Calculated properties

At the LDA level, Rb2HfF4Cl2 (C2/m) shows a V/N of 20.0 Å³ per atom.
According to MACE-MPA-0 (machine-learned potential), W2NbMo5 (C2/m) has a lowest optical-branch frequency at the BZ center (negative for an imaginary mode) of 130.5 cm^-1.
At the PBEsol+DMFT level, As2 Pd1 Pt2 (R-3m) (constrained to the PdPt2Sb2 lattice) shows a maximum long-time d-shell magnetic moment in the paramagnetic phase of 0.024 μB, a maximum equal-time d-shell moment of 0.763 μB and a quasiparticle mass enhancement factor m*/mb of 1.018.
At the GGA-PBEsol level, Li2In2STe3 (C2) shows a bulk modulus of 29 GPa.
At the HSE level, ScLu2AlO6 (C2/m) shows a V/N of 11.1 Å³ per atom.
At the vdW-DF3-opt1 level, MgHg3SeTe3 (R3m) shows a V/N of 33.3 Å³ per atom.
At the G0W0+BSE level, ordered In0.5Ga1.5O3 (Cm) shows a BSE refractive index at 589 nm of 1.942.
According to GGA-PBEsol, K2Mg2SbBi (P4mm) (remark: without LO-TO splitting) has a highest optical phonon frequency at Γ of 257 cm^-1.
At the HSE level, ordered ZrTa0.5Nb2.5S6 (P1) shows a calculated minimum direct band gap of 1.053 eV.
According to GGA-PBEsol, ordered Ba0.25Sr0.75AgIn (Pm) has a lowest optical-branch frequency at the BZ center (negative for an imaginary mode) of 40.79 cm^-1.
At the GGA-PBEsol level, Ba1 Pt2 Y1 (Amm2) shows a ΔHf of -0.82 eV per atom.
According to r²SCAN, Hf1 O4 Sn1 (Cmmm) ((001) biaxial strain, ε = -1.5%) (remark: without LO-TO splitting) has a highest optical phonon frequency at Γ of 812 cm^-1.
According to PET-OMat-S (machine-learned potential), TaMo4 (R-3m) has a lowest optical-branch frequency at the BZ center (negative for an imaginary mode) of 170.0 cm^-1.
According to GGA-PBEsol, Pd6TeSe3 (R3) has a V/N of 18.9 Å³ per atom.
According to HSE, As1 Bi1 Cu2 Sb2 Sn2 (C2) has an average DOS within approximately ±0.2 eV of the Fermi level of 0.057 states/eV per atom.
At the HSE level, ordered NaVBr2.5Cl0.5 (Amm2) (remark: not the ground state; doubtful: two programs disagree under PBEsol) shows a mass density of 3.147 g/cm^3, an a-axis lattice constant of 6.430 Å, a unit-cell edge length b of 7.486 Å, a unit-cell parameter c of 12.78 Å and a mean bond length between the Na site and its 12 nearest neighbours of 3.744 Å.
At the PET-OMAD-S (machine-learned potential) level, Cu1 Pd3 (Pmmm) shows a V/N of 13.8 Å³ per atom.
At the HSE level, Ru1 Si2 Zr2 (Immm) (uniaxial strain ε = -1% along [001]) (remark: without LO-TO splitting) shows a highest optical phonon frequency at Γ of 438 cm^-1.
Experiment gives unstrained PbO2 (β, P42/mnm) an optical gap of 1.7 eV. At the HSE level, β-PbO2 (uniaxial strain ε = -0.75% along [100]) shows a calculated band-gap energy of 0.35 eV.
At the GGA-PBEsol level, Al1 Ti1 (Cmcm) shows a V/N of 16.1 Å³ per atom.
At the PET-OMAD-S (machine-learned potential) level, Sc1 Si6 Y2 (P6/mmm) shows a lowest optical-branch frequency at the BZ center (negative for an imaginary mode) of -61.08 cm^-1.
At the GGA-PBEsol level, ordered Ba0.5Ca0.5GeO3 (Fm-3m) shows a V/N of 11.2 Å³ per atom.
At the LAK level, TiRhAl2 (P-6m2) shows a V/N of 15.7 Å³ per atom.
According to revM11, Mg2CdO3 (P-3m1) (+0.8% biaxial strain in the (10-10) plane) has a calculated band-gap energy of 9.36 eV.
At the DD-r2SCANH level, GaBr2I (P-1) (at 8 GPa) shows a calculated band-gap energy of 3.67 eV.
At the r²SCAN level, Co1 Cu1 Hf2 (Fm-3m) shows a mass density of 12.46 g/cm^3, a mean distance to the closest neighbouring atom of 2.748 Å, an a-axis lattice constant of 6.347 Å and a mean bond length between the Co site and its 8 nearest neighbours of 2.748 Å.
According to HISS, Cu1 Ta3 W2 (P4/mmm) has a V/N of 16.3 Å³ per atom.
At the r²SCAN level, Ba1 C2 Fe2 (I4/mmm) (remark: without LO-TO splitting) shows a highest optical phonon frequency at Γ of 609 cm^-1.
According to SevenNet-0 (machine-learned potential), Ca1 Sr2 Zn3 (P4/mmm) has a Hill-averaged shear modulus GH of 13.29 GPa, a VRH Young's modulus of 33.97 GPa, an elastic constant C11 of 42.31 GPa, an elastic constant C12 of 14.46 GPa, an elastic constant C13 of 18.10 GPa and an elastic constant C33 of 43.71 GPa.
At the LDA level, Cu1 In1 (P6_3/mmc) (at 10 GPa) shows a lowest optical-branch frequency at the BZ center (negative for an imaginary mode) of 131.4 cm^-1.
At the rMS-RPBEl level, O4 Si1 Ti1 (I-4) shows a ΔHf of -2.81 eV per atom.
At the HSE level, ordered Si0.5Ge0.375Sn0.125 (Pm) shows a calculated band-gap energy of 0.41 eV.